Within r2SCAN on r2SCAN+rVV10 geometries, a Si atom (in C10H28GeO2SbSi2; bonded to 3 C and Sb; one of 2 alike) of the adsorbed product of the step O-Ge(OEt)3* + Sb(SiMe3)3 → O-Ge(OEt)2(Sb(SiMe3)2)* + SiMe3(OEt) (earlier: Ge(OEt)4 binds at O-H and loses OEt as EtOH) on (101) surface of α-cristobalite SiO2 with a single-silanol density of 4.9 nm⁻² (0.61 nm⁻² coverage) (remark: the product may have lower forms; less sure, as electrons probably drifted into a level that the hole pulls down) is found to have an atoms-in-molecules (AIM) charge on Si with the core vacancy present and its charge counted of 1.23 e and an adsorbate's uptake of Bader electrons in response to core ionisation (overstates the charge transfer) of 0.07.